1. FeCo8Ni3 (space group P-31m), (10-10) surface, 11.1 Å film: optB88-vdW (remark: doubtful: it includes the strain energy of another functional's geometry) surface energy per unit area 3.0 J/m²
2. WPt₆Cu (space group P4/mmm), cobalt incorporated on the platinum sublattice (next to 4 Cu and 8 Pt), site fraction 1/24: DFT-r2SCAN a-axis length 3.931 Å, lattice parameter c 7.636 Å, mean dopant–neighbour distance over the 12 closest atoms 2.741 Å, relative variation of the volume per atom -0.575 %
3. CdZnSi₂As₄ (space group I4̄), thallium incorporated on the cadmium sublattice, site fraction 1/5: DFT-r2SCAN substitutional energy 1.7 eV
4. Sc₆As₄TeS (space group C2/m): DFT-HSE06 atomic volume 21 A^3/atom
5. Sb₃AsSe₆ (space group P2₁/m), atomically thin sheet, 1-layer: rev-vdW-DF2 electron affinity (EA) 4.4 eV
6. AgTlI₂(100) surface (space group I4/mcm), slab thickness = 12.3 Å: DFT-PBEsol calculated band-gap energy 1.3 eV
7. SrCaRhAgN (space group Pmmm): DFT (LDA) atomic volume 19 A^3/atom
8. ScNi₄Cu (space group F4̄3m), neutral scandium vacancy, 24-site supercell: OFR2 DOS within ~0.4 eV of EF 1.021 states/eV per atom
9. RaSr2F6 (space group I4/mmm), (100) surface, 8.4 Å film: r2SCAN+rVV10 surface energy per unit area 0.6 J/m²
10. LaPd₄Sn₂ (space group P4₂/mnm): HISS DOS within ~0.4 eV of EF 0.444 states/eV per atom
11. Mg₂Y₃ (space group P4/mmm): DFT-r2SCAN enthalpy of formation -0.1 eV/atom
12. ZrPd2In, (110) film, about 7 Å thick, with Al for the outermost In: DFT (LDA) WF 4.2 eV